DFT results

[Boltzmann equation in PET-MAD, on a structure that the potential relaxed and DFT didn't] Be2SiS4 (I-42m), temperature: 300: mean lattice thermal conductivity at 300 K by the Boltzmann equation in a learned potential = 37.36 W/(m K), lattice thermal conductivity in its best direction at 300 K by the Boltzmann equation in a learned potential = 47.53 W/(m K), lattice thermal conductivity in its worst direction at 300 K by the Boltzmann equation in a learned potential = 32.27 W/(m K), ratio of the best direction's lattice thermal conductivity to the worst's at 300 K by the Boltzmann equation in a learned potential = 1.47, mean lattice thermal conductivity with one isotope of each element at 300 K by the Boltzmann equation in a learned potential = 38.71 W/(m K), mean width of the phonons, as a share of their frequency, at 300 K by the Boltzmann equation in a learned potential = 0.42 %
[r2SCAN] intermetallic RhGa5 (I4/mcm): volume = 16.7 Å³/atom
[r2SCAN+rVV10] Hg3CdS4 (I-42m): magnetic moment = 0.00 μB/atom
[Meep, on r2SCAN with the gap of HSE06] SrIn2S4 (Fddd): wire-grid extinction ratio at 193 nm = 36.1 dB, wire-grid transmittance at 193 nm = 22 %
[r2SCAN+rVV10] RuIr4Te6Se4 (401) (C2/m): surface energy = 0.83 J/m2
[r2SCAN] gallium selenide (Ga2Se5) (I4/m): calculated Kane energy of the transition across the least direct gap = 2.29 eV
[r2SCAN] gold oxide (AuO2) (P4_2/mnm): shear modulus = 55 GPa, Young's modulus = 151 GPa
[r2SCAN] lanthanum zinc tin oxide (La2ZnSnO6) (P2_1/c), (112) slab: surface energy = 1.18 J/m2
[r2SCAN] ScSi3C3 (C2/m): magnetic moment = 0.00 μB/atom
[r2SCAN+rVV10] cesium praseodymium sulfide (CsPrS2) (R-3m): formation energy = -2.13 eV/atom
[B3LYP] scandium tin oxide (Sc2SnO4) (Pnma): volume = 13.2 Å³/atom
[HSE06] MnCN2 (R-3m), temperature: 300: share of the heat-carrying phonons' scattering that is by four-phonon collisions at 300 K by the Boltzmann equation in HSE06 = 23.0 %, free path beyond which half of the heat is carried at 300 K by the Boltzmann equation in HSE06 = 12.1 nm
[r2SCAN+U] titanium tungsten oxide (TiWO4) (Cmmm): largest atomic moment = 0.87 μB, magnetisation = 0.00 T, lead of parallel spins over the best other order = -88 meV per magnetic atom
[r2SCAN+rVV10] ordered In0.25Al0.75Sb (P3m1): formation energy = -0.21 eV/atom
[r2SCAN] intermetallic Y2Au6In (I4/mmm): formation energy = -0.65 eV/atom
[r2SCAN] mercury niobium oxide (HgNbO3) (P4_12_12): density = 7.50 g/cm³, cohesive energy = 5.22 eV/atom
[a symmetry test for piezoelectricity] K2Ba2FeNb3O12 (R3m): largest coupling of a longitudinal thickness vibration = 0.0 %, largest coupling of a shear thickness vibration = 0.0 %, largest transverse coefficient e31,f of a clamped film = 0.00 C/m², largest harvesting figure e31,f²/ε = 0.0 GPa
[PBEsol, of the electrons alone, at long wavelengths] ordered LaGa1.5Al0.5N3 (P1): refractive index = 2.596, birefringence = 0.102
[r2SCAN+rVV10] Cd3Si6As8 (100) (P4_332): surface energy = 0.82 J/m2
[HSE06 with spin-orbit coupling where it matters, averaged at 300 K] intermetallic KAu (Fm-3m): mean hole mass in HSE06 = 2.01 mₑ
[r2SCAN+U] lithium vanadium oxide (Li2VO3) (C2/c): density = 3.65 g/cm³, energy above competing phases = 31 meV/atom
[rev-vdW-DF2] Hf2Te3 (P63/mmc): volume = 26.9 Å³/atom
[r2SCAN] BSO4F (P3): static dielectric constant = 3.9
[HSE06] 2H-WS2 (P6_3/mmc): calculated band gap = 1.60 eV [experimental value: band gap 1.3 eV (2H, bulk)]
[PBEsol] tantalum aluminum antimonide (Ta5AlSb2) (I4/mcm): formation energy = -0.16 eV/atom
[r2SCAN] Y4Sb3O12(AsO4) (C2): bulk modulus = 147 GPa
[r2SCAN] ruthenium beryllium silicide (RuBeSi) (I4mm): bulk modulus = 229 GPa
[r2SCAN+rVV10] Fe2VSe3 (P21/m): volume = 20.2 Å³/atom
[r2SCAN] YNbB4 (Pmmm): resistivity at 300 K of a square wire 8 nm wide in r2SCAN, with any correction for spin-orbit coupling = 36.5 μΩ cm, Drude lifetime of the electrons at 300 K = 23.7 fs, phonon-limited resistivity at 77 K by Ziman's formula in r2SCAN, with any correction for spin-orbit coupling = 1.46 μΩ cm, plasma energy in r2SCAN = 3.75 eV, rise of the phonon-limited resistivity with temperature at 300 K in r2SCAN, with any correction for spin-orbit coupling = 0.439 % per K, ratio of the highest to the lowest resistivity by direction in r2SCAN, with any correction for spin-orbit coupling = 1.17
[r2SCAN+rVV10] Po2Te3 (P3m1): shear modulus = 16 GPa, Young's modulus = 39 GPa
[strained cells' levels (r2SCAN, without spin-orbit coupling)] CdGe6Te7 (R3), temperature: 600, bands: hse06, carriers: holes, doping: 19: holes' deformation potential = 2.4 eV
[r2SCAN+rVV10] GePo (P2_13): density = 8.05 g/cm³, energy above competing phases = 120 meV/atom, cohesive energy = 3.14 eV/atom